Calculations on rutile TiO2 with 1 Ti replaced by Gd and 1 O by F in a supercell of 8 formula units (lowest arrangement found, stress-free, space group P1, the ideal rutile cell's axes a ≤ b) with PBEsol on r2SCAN+rVV10 geometries (remark: not checked against measurements) yield a mean Born dynamical charge of titanium in the a direction of 5.56 e, a mean Ti BEC along b of 5.60 e, an avg. Ti Born effective charge (BEC, cc component) of 6.62 e, a mean Born dynamical charge of gadolinium in the a direction of 4.34 e, a mean Gd BEC along b of 4.20 e and an avg. Gd Born effective charge (BEC, cc component) of 5.08 e.
With PBEsol on r2SCAN+rVV10 geometries, we obtain for an anatase TiO2 supercell of 8 formula units with 1 Sc and 1 Sb substituting for Ti (lowest arrangement found, stress-free, space group Cm, the ideal anatase cell's axes a ≤ b) (remark: not checked against measurements) a mean Born dynamical charge of titanium in the a direction of 6.20 e, a mean Ti BEC along b of 6.10 e, an avg. Ti Born effective charge (BEC, cc component) of 5.38 e, a mean Born dynamical charge of scandium in the a direction of 4.50 e, a mean Sc BEC along b of 4.13 e and an avg. Sc Born effective charge (BEC, cc component) of 4.12 e.
Calculations on a rutile (100) TiO2/GeO2 SL (3 and 1 cation planes in turn, stress-free, space group P2/m, the ideal rutile cell's axes) with PBEsol on r2SCAN+rVV10 geometries (remark: not checked against measurements) yield a mean Born dynamical charge of titanium in the a direction of 5.43 e, a mean Ti BEC along b of 5.67 e, an avg. Ti Born effective charge (BEC, cc component) of 7.66 e, a mean Born dynamical charge of germanium in the a direction of 5.82 e, a mean Ge BEC along b of 5.20 e and an avg. Ge Born effective charge (BEC, cc component) of 4.46 e.
Calculations on rutile-type TiO2 with 2 substitutional Y on the Ti sublattice and 1 vacancy on the O sublattice per 8-formula-unit cell (lowest arrangement found, (001) film at +2% biaxial strain, space group Imm2, the ideal rutile cell's axes a ≤ b) with PBEsol on r2SCAN+rVV10 geometries (remark: not checked against measurements) yield a mean Born dynamical charge of titanium in the a direction of 5.12 e, a mean Ti BEC along b of 5.12 e, an avg. Ti Born effective charge (BEC, cc component) of 5.93 e, a mean Born dynamical charge of yttrium in the a direction of 3.97 e, a mean Y BEC along b of 3.97 e and an avg. Y Born effective charge (BEC, cc component) of 4.77 e.
With PBEsol on r2SCAN+rVV10 geometries, we obtain for SrTiO3 (perovskite, 8 f.u. cell, 4 Ca in place of Sr) (one quasi-random cell, (001) film clamped to the lattice of LaNiO3, space group Pm, pseudocubic axes a ≤ b) (remark: not checked against measurements; for one orientation of the dopants) a mean Born dynamical charge of titanium in the a direction of 7.00 e, a mean Ti BEC along b of 7.04 e, an avg. Ti Born effective charge (BEC, cc component) of 5.99 e, a mean Born dynamical charge of oxygen in the a direction of -3.17 e, a mean O BEC along b of -3.19 e and an avg. O Born effective charge (BEC, cc component) of -2.84 e.
With PBEsol on r2SCAN+rVV10 geometries, we obtain for rutile TiO2 with 1 O replaced by N and 1 interstitial hydrogen in a supercell of 16 formula units (lowest arrangement found, stress-free, space group Cm, the ideal rutile cell's axes a ≤ b) (remark: not checked against measurements; the rutile cell can't hold a distortion that may lower it) a mean Born dynamical charge of titanium in the a direction of 6.09 e, a mean Ti BEC along b of 6.22 e, an avg. Ti Born effective charge (BEC, cc component) of 7.49 e, a mean Born dynamical charge of nitrogen in the a direction of -2.99 e, a mean N BEC along b of -2.96 e and an avg. N Born effective charge (BEC, cc component) of -3.49 e.
Calculations on (Sr + Ta)-doped rutile TiO2 (8-f.u. cell, Ti sites substituted with 1 Sr and 2 Ta) (lowest arrangement found, stress-free, space group Cm, the ideal rutile cell's axes a ≤ b) with PBEsol on r2SCAN+rVV10 geometries (remark: not checked against measurements) yield a mean Born dynamical charge of titanium in the a direction of 5.05 e, a mean Ti BEC along b of 5.05 e, an avg. Ti Born effective charge (BEC, cc component) of 6.15 e, a mean Born dynamical charge of tantalum in the a direction of 6.50 e, a mean Ta BEC along b of 6.50 e and an avg. Ta Born effective charge (BEC, cc component) of 8.08 e.
With PBEsol on r2SCAN+rVV10 geometries, we obtain for rutile TiO2 with 2 Ti replaced by Y and 2 O by F in a supercell of 8 formula units (lowest arrangement found, stress-free, space group P1, the ideal rutile cell's axes a ≤ b) (remark: not checked against measurements; the rutile cell is partly reconstructed) a mean Born dynamical charge of titanium in the a direction of 4.81 e, a mean Ti BEC along b of 4.96 e, an avg. Ti Born effective charge (BEC, cc component) of 6.31 e, a mean Born dynamical charge of yttrium in the a direction of 3.87 e, a mean Y BEC along b of 4.33 e and an avg. Y Born effective charge (BEC, cc component) of 4.21 e.
With PBEsol on r2SCAN+rVV10 geometries, we obtain for a rutile (100) TiO2/SiO2 SL (3 and 1 cation planes in turn, stress-free, space group P2/m, the ideal rutile cell's axes) (remark: not checked against measurements) a mean Born dynamical charge of titanium in the a direction of 5.24 e, a mean Ti BEC along b of 5.36 e, an avg. Ti Born effective charge (BEC, cc component) of 7.63 e, a mean Born dynamical charge of silicon in the a direction of 5.80 e, a mean Si BEC along b of 5.23 e and an avg. Si Born effective charge (BEC, cc component) of 4.24 e.
With PBEsol on r2SCAN+rVV10 geometries, we obtain for the 8-formula-unit anatase TiO2 supercell with 1 S substituted for O (stress-free, space group P1, the ideal anatase cell's axes a ≤ b) (remark: not checked against measurements; functionals give different space groups) a mean Born dynamical charge of titanium in the a direction of 6.10 e, a mean Ti BEC along b of 6.20 e, an avg. Ti Born effective charge (BEC, cc component) of 5.68 e, a mean Born dynamical charge of oxygen in the a direction of -3.22 e, a mean O BEC along b of -3.08 e and an avg. O Born effective charge (BEC, cc component) of -2.92 e.
With PBEsol on r2SCAN+rVV10 geometries, we obtain for rutile TiO2 with 1 Ga for Ti and 1 V for Ti in 8 formula units (lowest arrangement found, stress-free, space group P1, the ideal rutile cell's axes a ≤ b) (remark: not checked against measurements) a mean Born dynamical charge of titanium in the a direction of 5.73 e, a mean Ti BEC along b of 5.68 e, an avg. Ti Born effective charge (BEC, cc component) of 7.00 e, a mean Born dynamical charge of vanadium in the a direction of 5.09 e, a mean V BEC along b of 6.32 e and an avg. V Born effective charge (BEC, cc component) of 6.33 e.
Calculations on SrTiO3 perovskite (2 Na_Sr + 1 O vacancy per 4 f.u.) (lowest arrangement found, stress-free, space group Cm, pseudocubic axes a ≤ b ≤ c) with PBEsol on r2SCAN+rVV10 geometries (remark: not checked against measurements) yield a mean Born dynamical charge of titanium in the a direction of 6.23 e, a mean Ti BEC along b of 5.37 e, an avg. Ti Born effective charge (BEC, cc component) of 4.81 e, a mean Born dynamical charge of oxygen in the a direction of -2.90 e, a mean O BEC along b of -2.62 e and an avg. O Born effective charge (BEC, cc component) of -2.42 e.
Calculations on Ruddlesden-Popper Sr3Ti2O7 with 2 Sr replaced by Ca per 2 formula units (lowest arrangement found, stress-free, space group Cc, the ideal Ruddlesden-Popper cell's axes a ≤ b) with PBEsol on r2SCAN+rVV10 geometries (remark: not checked against measurements) yield a mean Born dynamical charge of titanium in the a direction of 6.88 e, a mean Ti BEC along b of 6.88 e, an avg. Ti Born effective charge (BEC, cc component) of 5.81 e, a mean Born dynamical charge of oxygen in the a direction of -3.00 e, a mean O BEC along b of -3.00 e and an avg. O Born effective charge (BEC, cc component) of -2.81 e.
Calculations on rutile-type TiO2 with 2 substitutional Gd on the Ti sublattice and 1 vacancy on the O sublattice per 16-formula-unit cell (lowest arrangement found, stress-free, space group P1, the ideal rutile cell's axes a ≤ b) with PBEsol on r2SCAN+rVV10 geometries (remark: not checked against measurements; the rutile cell is partly reconstructed; the rutile cell can't hold a distortion that may lower it) yield a mean Born dynamical charge of titanium in the a direction of 5.64 e, a mean Ti BEC along b of 5.55 e, an avg. Ti Born effective charge (BEC, cc component) of 6.59 e, a mean Born dynamical charge of gadolinium in the a direction of 4.09 e, a mean Gd BEC along b of 4.17 e and an avg. Gd Born effective charge (BEC, cc component) of 4.89 e.
Calculations on the rutile modification of TiO2 ((111) film at +3% biaxial strain, space group Cc, the ideal rutile cell's axes a ≤ b) with PBEsol on r2SCAN+rVV10 geometries (remark: not checked against measurements) yield a mean Born dynamical charge of titanium in the a direction of 5.72 e, a mean Ti BEC along b of 5.72 e, an avg. Ti Born effective charge (BEC, cc component) of 7.46 e, a mean Born dynamical charge of oxygen in the a direction of -2.86 e, a mean O BEC along b of -2.86 e and an avg. O Born effective charge (BEC, cc component) of -3.73 e.
Calculations on Ga-doped anatase TiO2 (3 Ga substituting for Ti and 1 interstitial Ga per 16 formula units) (lowest arrangement found, stress-free, space group P1, the ideal anatase cell's axes a ≤ b) with PBEsol on r2SCAN+rVV10 geometries (remark: not checked against measurements) yield a mean Born dynamical charge of titanium in the a direction of 6.05 e, a mean Ti BEC along b of 6.07 e, an avg. Ti Born effective charge (BEC, cc component) of 5.38 e, a mean Born dynamical charge of gallium in the a direction of 3.70 e, a mean Ga BEC along b of 3.57 e and an avg. Ga Born effective charge (BEC, cc component) of 3.65 e.